First-principles data

With r2SCAN+D3(BJ), we obtain for AlSc₇N₈ in R-3m a static permittivity of 42. With DFT (PBEsol), we obtain for MgSrP₂O₇ in C2 a static permittivity of 9.